First-principles data

| Crystal | Symmetry | Theory | Remark | Mixing energy relative to ZrSnO4 and ZrGeO4 in the Cmmm structure [meV per atom] |
|---|---|---|---|---|
| Zr2SnGeO8 | Immm | SevenNet-l3i5 (machine-learned potential) | doubtful: the cell and its end members may not have kept one structure | 1.745 |